α-cristobalite SiO2(101) with 4.9 single silanols per nm², band of the Si-O stretch of OH bonded to Si (mixed with the motion of the slab's own bonds; bend of OH bonded to Si; the higher in wavenumber of 2 such; 2 modes per cell) at the reacting site after the step O-H* + SiMe2(NMe2)2 → O-SiMe2(NMe2)* + HNMe2, 1.6 nm² cell by rev-vdW-DF2 (remark: not checked against measurements; the product may have lower forms) => infrared intensity (per cell, field normal to the surface) 69 km/mol